DFT results

Q: What does r2SCAN+rVV10//rev-vdW-DF2 give for NO* on Rh(100) (lateral cell area: 1.16 nm²) (remark: at best metastable in rev-vdW-DF2; a forced packing, past saturation)?
A: The average binding energy per adsorbate at 15.5 per nm², with negative meaning bound is -1.91 eV.